Calculated properties

According to r²SCAN+U, Sr5Fe4MoO15 (C2/m) has an E_VBM − E_VBM(opposite spin) of 0.34 eV and an E_CBM(opposite spin) − E_CBM of 1.24 eV.

At the r²SCAN level, NaH2F3 (Pnma) shows a V/N of 10.8 Å^3/atom.